{"formula": "HfZrO4", "sg": "Cmmm", "case": "-1.5% biaxial strain in the (001) plane", "xc": "DFT (PBEsol)", "ΔE vs. the undeformed cell [meV per atom]": 6.821, "average of the two in-plane principal stresses (tension taken as positive) [GPa]": -5.604}
{"formula": "wurtzite GaAs", "sg": "P63mc", "case": "[11-20], [1-100] shear strain component = +6.75%", "xc": "DFT (PBEsol)", "ΔE vs. the undeformed cell [meV per atom]": 13.68, "shear stress component [GPa]": 2.808}